Calculated properties

With rev-vdW-DF2, we obtain for (CH3)2NNH2* dissociation to CH3N(CH3)NH* + H* at the (111) surface of platinum a N–H distance in the transition state, breaking bond of 1.64 angstrom, a ν_imag of the transition state (magnitude, slab frozen) of 560 cm-1, a q_Bader(ads) at the TS of 0.17 e and a change in forward activation energy on including zero-point energy of -0.16 eV.

With rev-vdW-DF2, we obtain for the reaction Hf(NH2)Br4* → Hf(HBr)(NH)Br3* on Hf/N-terminated HfN(100) a N–H distance in the transition state, breaking bond of 2.48 angstrom, a Br-H separation at the saddle point for the nascent bond of 1.45 angstrom, a ν_imag of the transition state (magnitude, slab frozen) of 227 cm-1, a q_Bader(ads) at the TS of -1.11 e and a change in forward activation energy on including zero-point energy of -0.18 eV.

With rev-vdW-DF2, we obtain for (CH3)3CNH2* dissociation to (CH3)3CNH* and H* on the Mo(110) surface at a Cp precoverage of 2.3 nm⁻² (1.75 nm² cell) a N–H distance in the transition state, breaking bond of 1.34 angstrom, a ν_imag of the transition state (magnitude, slab frozen) of 1295 cm-1, a q_Bader(ads) at the TS of -0.37 e and a change in forward activation energy on including zero-point energy of -0.20 eV.